Calculated properties

Formula & Symmetry & System & Theory & Remark & E$_{sol}$(Fe) vs. bulk Fe [eV] \\
\hline
AlCTa$_{2}$ & P6$_{3}$/mmc, no. 194 & interstitial Fe (Fe$_{i}$) & PBEsol on r²SCAN geometries & not checked against measurements & 1.54 \\